First-principles data

[DFT (LDA)] Nb1 O4 Ti1 [Cmmm, No. 65]: N(E) within ~0.2 eV of E_F = 0.595 states/eV per atom
[DFT (PBE)] As1 Au2 P1 Pb1 [Amm2, No. 38]: N(E) within ~0.2 eV of E_F = 0.356 states/eV per atom
[DFT (PBEsol)] Ag1 Li1 [P3m1, No. 156]: N(E) within ~0.2 eV of E_F = 0.341 states/eV per atom, average band velocity magnitude at E_F = 9.559 10⁵ m/s
[PBE+D3] Si5C3Ge2 [Cm], +1.2% uniaxial strain along [001]: N(E) within ~0.2 eV of E_F = 0.189 states/eV per atom
[revPBE] Au3 Ni1 Sn4 [P-3m1, No. 164]: N(E) within ~0.2 eV of E_F = 0.391 states/eV per atom
[DFT (PBEsol)] Ag3 Cu2 Ni1 Sn2 [Amm2, No. 38], -1.5% isotropic strain within the (010) plane: N(E) within ~0.2 eV of E_F = 0.408 states/eV per atom, energy relative to the unstrained structure = 2.954 meV atom⁻¹, average in-plane stress (tensile positive) = -1.926 GPa
[DFT (PBEsol)] Mo3 N4 Ta1 [R-3m, No. 166], under 6 GPa pressure: N(E) within ~0.2 eV of E_F = 0.645 states/eV per atom
[r2SCAN+SOC] ThB6 [Pm-3m], +0.8% biaxial strain in the (001) plane: N(E) within ~0.2 eV of E_F = 0.212 states/eV per atom, energy relative to the unstrained structure = 2.181 meV atom⁻¹, average in-plane stress (tensile positive) = 4.333 GPa